First-principles data

Calculations on a neutral carbon vacancy (4-fold site) in SnSi5C2Ge4 (space group P3m1) (36-atom host supercell) with hybrid DFT (HSE06) yield a density of states within about 0.4 eV of the Fermi level of 0.205 states/eV per atom.
Calculations on sodium replacing silicon in D88 Ti5Si3 (substitution level 1/12) with DFT (r2SCAN) yield a density of states within about 0.4 eV of the Fermi level of 0.748 states/eV per atom.
With DFT (LDA), we obtain for bromine replacing carbon in tetragonal YC2 (substitution level 1/16) a density of states within about 0.4 eV of the Fermi level of 0.261 states/eV per atom.
With DFT (LDA), we obtain for a neutral oxygen vacancy (site 2 of 3) in Sc6O5 (space group C2/m) (33-atom host supercell) a density of states within about 0.4 eV of the Fermi level of 0.525 states/eV per atom.
With DFT-PBEsol, we obtain for Ti4TaC4 (space group I4/m) a density of states within about 0.4 eV of the Fermi level of 0.363 states/eV per atom.
Calculations on Pd substituting for Co in Heusler MnCo2Si (space group Fm-3m) (1 in 16) with DFT (r2SCAN) yield a density of states within about 0.4 eV of the Fermi level of 0.275 states/eV per atom, a spin polarisation near the Fermi level of 86.63 %, a net spin moment of the cell of 41 μB and a largest spin moment on one atom of 3.266 μB.
With DFT (r2SCAN), we obtain for Au6InSn3 (space group Cmc21) a density of states within about 0.4 eV of the Fermi level of 0.354 states/eV per atom.
Calculations on a neutral yttrium-on-bismuth antisite defect in YAuBi2 (space group P4/mmm) (32-atom host supercell) with r2SCAN+SOC yield a density of states within about 0.4 eV of the Fermi level of 0.422 states/eV per atom.
With HSEsol, we obtain for nickel replacing chromium in Y2CrFe (space group R3m) (substitution level 1/7) a density of states within about 0.4 eV of the Fermi level of 0.623 states/eV per atom.
Calculations on Pt5LiAg2 (space group Fmmm) with DFT-PBEsol (remark: doubtful: it relaxed to a cell whose proportions differ from the given one's by over 8%) yield a density of states within about 0.4 eV of the Fermi level of 0.612 states/eV per atom.
Calculations on P substituting for As (site 2 of 2) in Y4SiAs2Se (space group I-4m2) (1 in 8) with mBEEF yield a density of states within about 0.4 eV of the Fermi level of 0.134 states/eV per atom.
With r2SCAN+SOC, we obtain for a neutral zinc vacancy (next to 2 Ni and 8 Zn) in HfNiZn11 (space group P-1) (26-atom host supercell) a density of states within about 0.4 eV of the Fermi level of 0.340 states/eV per atom.
Calculations on a neutral N vacancy (site 5 of 5) in Nb5WCN5 (space group Cm) (36-atom cell) with MS1 yield a density of states within about 0.4 eV of the Fermi level of 0.270 states/eV per atom.
Calculations on a neutral hafnium vacancy (site 1 of 2) in Hf4Nb2Al3C3 (space group C2/c) (24-atom host supercell) with hybrid DFT (HSE06) yield a density of states within about 0.4 eV of the Fermi level of 0.339 states/eV per atom.
With rev-vdW-DF2, we obtain for Ta2Pt3S2Se8 (space group C2/m) a density of states within about 0.4 eV of the Fermi level of 0.330 states/eV per atom.
With optB88-vdW, we obtain for gold replacing magnesium (site 3 of 3) in Mg9In4 (space group I4/m) (substitution level 1/27) a density of states within about 0.4 eV of the Fermi level of 0.380 states/eV per atom.
Calculations on a neutral palladium-on-yttrium antisite defect in YPdSn (space group P31m) (27-atom host supercell) with optB88-vdW yield a density of states within about 0.4 eV of the Fermi level of 0.518 states/eV per atom.
With DFT (r2SCAN), we obtain for zirconium replacing titanium in HfTiIr4Zn2 (space group P4/mmm) (substitution level 1/4) (remark: doubtful: the average over energy may be far from the value at the Fermi level itself, and can even change the other way) a density of states within about 0.4 eV of the Fermi level of 0.173 states/eV per atom.
Calculations on MgAg3Ga3 (space group R-3) with DFT (r2SCAN) yield a density of states within about 0.4 eV of the Fermi level of 0.228 states/eV per atom.
With r2SCAN+rVV10, we obtain for SiSn (space group Fmmm) a density of states within about 0.4 eV of the Fermi level of 0.107 states/eV per atom.
With DFT (r2SCAN), we obtain for tantalum replacing zirconium in WC-type ZrTe (substitution level 1/18) a density of states within about 0.4 eV of the Fermi level of 0.320 states/eV per atom.
With HSEsol, we obtain for Ca2Pt3CuAl4 (space group P-4m2) a density of states within about 0.4 eV of the Fermi level of 0.407 states/eV per atom.
Calculations on Y3Sc5S8 (space group R-3m) with DFT-PBEsol yield a density of states within about 0.4 eV of the Fermi level of 0.496 states/eV per atom.
With r2SCAN+rVV10, we obtain for a neutral Mn vacancy (next to 8 Ti) in Ti2NbMn3 (space group P4/mmm) (24-atom cell) (remark: doubtful) a density of states within about 0.4 eV of the Fermi level of 0.793 states/eV per atom, a spin polarisation near the Fermi level of -53.84 %, a net spin moment of the cell of 4.473 μB and a largest spin moment on one atom of 2.985 μB.
Calculations on Ta4B7P (space group Cmmm) (two solute atoms near each other) with DFT (r2SCAN) yield a density of states within about 0.4 eV of the Fermi level of 0.347 states/eV per atom.
With hybrid DFT (HSE06), we obtain for FePd2S2 (space group Ibam) a density of states within about 0.4 eV of the Fermi level of 0.260 states/eV per atom.
With rev-vdW-DF2, we obtain for a neutral silicon vacancy (site 1 of 2) in SnSi3C2Ge2 (space group Fmm2) (32-atom host supercell) (remark: doubtful: the cells may differ in a second way, such as a distortion that only some of them made, so their differences needn't come from the stated change) a density of states within about 0.4 eV of the Fermi level of 0.229 states/eV per atom.
Calculations on tin replacing gallium in LaY2Ga6 (space group P-31m) (substitution level 1/18) with DFT (r2SCAN) yield a density of states within about 0.4 eV of the Fermi level of 0.377 states/eV per atom.
With r2SCAN+SOC, we obtain for Hf3AlC (space group Cmcm) a density of states within about 0.4 eV of the Fermi level of 0.502 states/eV per atom.
With DFT (r2SCAN), we obtain for In substituting for Al (15-fold site) in Nb3CrAl2C2 (space group P3m1) (1 in 8) a density of states within about 0.4 eV of the Fermi level of 0.466 states/eV per atom.
With r2SCAN+D3(BJ), we obtain for Zr8Ga4CN3 (space group P-3m1) a density of states within about 0.4 eV of the Fermi level of 0.327 states/eV per atom.
Calculations on a neutral palladium vacancy (11-fold site) in ScPd5S (space group P4/mmm) (28-atom host supercell) with hybrid DFT (HSE06) yield a density of states within about 0.4 eV of the Fermi level of 0.300 states/eV per atom.